PBEsol gives In₃Ni₂ in P3̄m1, #164 a DOS within ~0.4 eV of EF of 0.344 states/eV per atom.